When CCTBA adsorbed on bare Ir(111) (coverage 0.63 × 10¹⁴ cm⁻², molecular state) is calculated with rev-vdW-DF2 (remark: the same calculation in r2SCAN+rVV10 missed its lab check; partly dissociated, with a bond stretched by over 18%; at best metastable, as a reacted form is lower in r2SCAN+rVV10), the adsorption energy (negative if bound) is -5.21 eV.
When CH₃CH₂I adsorbate on Ru(0001) predosed with 1.3 dmbd per square nanometre (1.59 nm² cell, dmbd: 2,3-dimethylbutadiene) is calculated with RPBE//rev-vdW-DF2 (remark: the same calculation in rev-vdW-DF2 missed its lab check on clean surfaces), the adsorption energy (negative if bound) is -0.26 eV.
We ran rev-vdW-DF2//r2SCAN+rVV10 on CF2 adsorbed on graphite(0001) (coverage 0.77 per nm², intact) (remark: not checked against measurements) and found that its adsorption energy (negative if bound) is -0.19 eV.
When Cl* on H-precovered, Ni/Si-terminated NiSi(111) (2.6 H/nm²) (surface cell area 1.16 nm²) is calculated with optB88-vdW//rev-vdW-DF2 (remark: the same calculation in rev-vdW-DF2 missed its lab check on clean surfaces; the layer rearranges into a higher form than its reference, and a lower one may exist), the adsorption energy (negative if bound) is -3.45 eV and the change in adsorption energy from the clean surface (positive if weaker) is 0.37 eV.
When RuCp2 adsorbed on α-quartz SiO2(0001) with 9.7 F per nm² (coverage 0.70 × 10¹⁴ cm⁻², molecular state) is calculated with HSE06-D3//r2SCAN+rVV10 (remark: not checked against measurements), the adsorption energy (negative if bound) is -0.38 eV.
We ran r2SCAN+rVV10 on OH on NH₂/H-terminated AlN(10-10), one NH₂ per top Al and one H per top N (coverage 1.08 × 10¹⁴ cm⁻², molecular state) (remark: not checked against measurements) and found that its adsorption energy (negative if bound) is -1.01 eV.
We ran RPBE-D3//r2SCAN+rVV10 on SiMe3(OMe) adsorbed on bare monoclinic ZrO2(-111) (coverage 0.75 × 10¹⁴ cm⁻², molecular state) (remark: not checked against measurements; at best metastable, as a reacted form is lower in r2SCAN+rVV10) and found that its adsorption energy (negative if bound) is -1.06 eV.
When NH₃/ScSi(010) (Sc/Si-terminated, axis convention c < a < b) is calculated with rev-vdW-DF2 (remark: this method missed its lab check), the adsorption energy (negative if bound) is -1.03 eV.
When Cp2Ru on the bare (100) surface of TaC (coverage 0.78 × 10¹⁴ cm⁻², molecular state) is calculated with rev-vdW-DF2 (remark: the same calculation in r2SCAN+rVV10 missed its lab check; partly dissociated, with a bond stretched by over 18%), the adsorption energy (negative if bound) is -0.90 eV.
When H₂ adsorbed on (100)-oriented CoSi with Co/Si termination after predeposition of 13.7 Si atoms/nm² (surface cell area 1.17 nm²) is calculated with rev-vdW-DF2 (remark: this method missed its lab check on clean surfaces), the adsorption energy (negative if bound) is -0.06 eV.
When SiHCl₃ adsorbed on Ni-terminated δ-Ni₂Si(100) (axes b < a < c) precovered with 2.9 CH₂CHCH₂ per nm² (surface cell area 1.05 nm²) is calculated with r2SCAN+rVV10//rev-vdW-DF2 (remark: the same calculation in rev-vdW-DF2 missed its lab check on clean surfaces; the layer rearranges into a higher form than its reference, and a lower one may exist; a pose with a barely broken bond is lower; an adsorbed state may be short-lived), the adsorption energy (negative if bound) is -0.74 eV.
We ran RPBE-D3//r2SCAN+rVV10 on Zr(NMe2)4 adsorbed on a free monolayer of WS2 (coverage 0.72 × 10¹⁴ cm⁻², molecular state) (remark: not checked against measurements) and found that its adsorption energy (negative if bound) is -0.86 eV.
We ran optB88-vdW//rev-vdW-DF2 on H₂ adsorbed on the Al-terminated Al₃Ta(110) surface pre-covered by 21.5 H nm⁻² (surface cell area 1.4 nm²) (remark: the same calculation in rev-vdW-DF2 missed its lab check on clean surfaces; the layer is metastable) and found that its adsorption energy (negative if bound) is -0.11 eV and its change in adsorption energy from the clean surface (positive if weaker) is -0.04 eV.
When ZrCp(NMe2)3 adsorbed on bare GaAs(110) (coverage 0.74 × 10¹⁴ cm⁻², molecular state) is calculated with RPBE-D3//r2SCAN+rVV10 (remark: the same calculation in r2SCAN+rVV10 missed its lab check), the adsorption energy (negative if bound) is -1.17 eV.
We ran HSE06-D3//r2SCAN+rVV10 on WF6 adsorbed on Ge(111), with one Cl on each top Ge atom (coverage 0.80 per nm², intact) (remark: not checked against measurements) and found that its adsorption energy (negative if bound) is -0.25 eV.
We ran r2SCAN+rVV10 on Si(OEt)4 adsorbed on fluorinated β-Ga2O3(010), with 2.9 terminal F and 8.7 bridging F per nm² (coverage 0.73 × 10¹⁴ cm⁻², molecular state) (remark: not checked against measurements; the surface is metastable, as it has a lower form) and found that its adsorption energy (negative if bound) is -2.48 eV.